DFT results

r2SCAN+SOC gives ZrTa₂WC₄ (I4̄m2, No. 119) a density of states within about 0.2 eV of the Fermi level of 0.335 states/eV per atom.